{"formula": "[CeBr(H2O)8]3+ cation in aqueous media", "case": "tricapped trigonal prismatic, singlet", "xc": "ωB97M-V/SMD//B3LYP-D4 with no outer waters", "WBO(Ce–Br)": 1.03, "lowest Ce–OH2 Wiberg bond index": 0.39, "largest Ce–water Wiberg bond order": 0.46}